{"formula": "As4Ca3Ga2", "sg": "C2/c", "case": "at the lattice parameters of Ca3Ga2P4", "xc": "r2SCAN", "remark": "without LO-TO splitting", "top zone-centre optical mode [cm^-1]": 302}
{"formula": "LuO4W", "sg": "P2/c", "case": "(010)-plane biaxial strain: +0.8%", "xc": "r2SCAN+D3(BJ)", "volume per atom [Å³ per atom]": 11.7}
{"formula": "GeSi2", "sg": "Imma", "xc": "rMS-RPBEl", "volume per atom [Å³ per atom]": 21.2}
{"formula": "S2Te4Ti3", "sg": "P3m1", "case": "at a pressure of 6 GPa", "xc": "r2SCAN+rVV10", "unit-cell edge length a [Å]": 3.543, "c lattice constant [Å]": 18.07, "ρ [g/cc]": 6.072, "average nearest-neighbour interatomic distance [Å]": 2.572, "minimum first-shell distance around Ti [Å]": 2.388, "maximum first-shell Ti–neighbour separation r_max [Å]": 2.706}
{"formula": "AlV3", "sg": "P4/mmm", "case": "(100)-plane biaxial strain: -2.4%", "xc": "AM05", "average DOS within approximately ±0.2 eV of the Fermi level [states/eV per atom]": 0.782, "average Fermi velocity [10⁵ m/s]": 2.648, "total energy per atom referenced to zero strain [meV/atom]": 13.72, "direction-averaged in-plane stress σip (positive for tension) [GPa]": -6.667}
{"formula": "ordered Mg0.25Hg0.75Te", "sg": "P-43m", "xc": "M06-SX", "computed energy band gap [eV]": 0.88}
{"formula": "ordered In0.5Ga0.5Se", "sg": "Cm", "xc": "LDA", "remark": "doubtful: it includes the strain energy of another functional's geometry", "formation enthalpy [eV/atom]": -0.41}
{"formula": "Bi3In4SbSn4", "sg": "P-43m", "xc": "LDA", "remark": "doubtful", "average DOS within approximately ±0.4 eV of the Fermi level [states/eV per atom]": 0.462}
{"formula": "AgIn2PS2", "sg": "I-4m2", "xc": "Hartree-Fock", "computed lowest direct band-gap energy E_dir [eV]": 7.320}
{"formula": "MnNi5", "sg": "Cmmm", "case": "shear strain of +3.38% between the [100] and [010] directions", "xc": "optB86b-vdW", "average DOS within approximately ±0.2 eV of the Fermi level [states/eV per atom]": 1.179, "near-EF spin polarization [%]": -28.43, "largest on-site spin moment [μB]": 3.159}
{"formula": "Cd4SSeTe2", "sg": "R3m", "case": "+0.5% biaxial strain in the (0001) plane", "xc": "HSE06", "unit-cell edge length a [Å]": 4.467, "c lattice constant [Å]": 43.48, "ρ [g/cc]": 5.409, "average nearest-neighbour interatomic distance [Å]": 2.683, "minimum first-shell distance around Se [Å]": 2.654, "maximum first-shell Se–neighbour separation r_max [Å]": 2.703}
{"formula": "BCu2GaTe4", "sg": "I-4", "case": "+0.5% uniaxial deformation along [100]", "xc": "PBEsol", "remark": "doubtful", "average high-frequency dielectric constant": 13.20, "n∞ (orientational average)": 3.633}